At the HSE level, Na2SnSTe2 in P3m1 (on the lattice of Ag2SnSTe2) shows a lowest optical phonon at the zone centre (negative if imaginary) of 58.67 cm⁻¹.